compound  symmetry  theory  ionization potential (IP) [eV]
HgBe₂Te₃(010)  Pmn2₁  r2SCAN+rVV10  4.88